Computed values

compound & symmetry & system & functional & remark & result \\
\hline
monoclinic HfO2 & P21/c & F on O's site, in its lowest form at each charge & HSEsol & the supercell may bias an open shell's anisotropy; not checked against measurements & slope of the defect formation energy versus biaxial strain in the (001) plane (tensile positive) for charge state 0 -20 meV/%; dE_f/dε (uniaxial stress ∥ [100], tensile ε > 0, q = 0) -36 meV/% \\
clean Cu(111) single-crystal surface & - & ordered monolayer of the thiol C11H22S (R-SH → RS* + ½ H2, R = undec-10-enyl) & r2SCAN+rVV10 on rev-vdW-DF2 geometries & this kind of calculation missed its lab check; without the metal adatoms that real thiolates bind & grafting density giving the lowest per-molecule energy (of 3.64, 4.55 and 5.21) 3.64 molecules/nm² \\
Me-amd ligand loss from AlH2(Me-amd)* to give AlH2* and Me-amd* on Al3Sc(111) with Al/Sc termination & - & Me-amd: N,N'-dimethylacetamidinate & harmonic transition-state theory on RPBE//rev-vdW-DF2 & DFT didn't follow the whole path; the reactant is unbound in this method, so this means little & log10(k_1/s⁻¹), forward step, T = 200 °C 13.0; log10(k_1/s⁻¹), forward step, T = 300 °C 13.1; log10(k_1/s⁻¹), forward step, T = 400 °C 13.1 \\
amorphous In-Zn oxide (In:Zn = 1:1) & - & Zn atom (bonded to 4 O at 1.87 to 2.30 Å), defect-free, quenched sample 3 & HSE06 on r2SCAN geometries & such values missed their lab check; a learned potential made the glass; the sign means little, as η is near 1 & ⁶⁷Zn quadrupole coupling C_Q (eQV_zz/h) 41.7 MHz \\
substitutional defect N_Si in an unsupported MoSi2N4 sheet one monolayer thick & - & - & hybrid DFT (HSE06) & such sites, shapes and spins missed their lab check & total spin magnetization for charge state +1 0.0 μ_B; total spin magnetization for charge state 0 1 μ_B; total spin magnetization for charge state -1 0.0 μ_B; total spin magnetization for charge state -2 1 μ_B \\
electron-impact fragmentation of ReBr2 gas into the cation ReBr⁺ and the atomic anion Br⁻ & - & - & PBE0-D3(BJ)//ωB97X-D3(BJ) & not checked against measurements & 0 K thermochemical threshold energy 8.45 eV \\
amorphous SiO2 with 4.1 OH per nm² & - & reaction [C4H9O3P]H* + Hf(NEtMe)4 → [C4H9O3P]Hf(NEtMe)3* + HNEtMe (Hf(NEtMe)4 = tetrakis(ethylmethylamido)hafnium) at a full inhibitor layer of butylphosphonic acid (bound by BuPO3H2 + OH* → PC4H10O3* + H2O; 3.4 per nm²), 1.45 nm² cell, gas at 10 Pa & transition-state theory on optB88-vdW//r2SCAN+rVV10 & not checked against measurements; a chelated product may be lower; from a constrained structure, not a true saddle; one patch of a glass that a learned potential made; the slab has a lower form; the top may be a constrained point on the way into the layer; with estimated vibrations & log10 of the backward rate constant (s⁻¹) at 250 °C -3.3 \\
the reaction Mo(N(CH3)2)4* → Mo(CH3NCH2)(N(CH3)2)3* + H* on Mo(110) precovered with 3.4 C2H5 per nm² & - & 1.75 nm² cell & harmonic transition-state theory on r2SCAN+rVV10//rev-vdW-DF2 & the same calculation in rev-vdW-DF2 missed its lab check on clean surfaces' barriers; may be too fast, as any rise to the separated fragments isn't counted & log10(k_1/s⁻¹), forward step, T = 200 °C 9.0; log10(k_1/s⁻¹), forward step, T = 300 °C 9.7; log10(k_1/s⁻¹), forward step, T = 400 °C 10.2; log10(s_r) at 300 °C, with s_r the reactive sticking coefficient without blocking by the layer 0.0 \\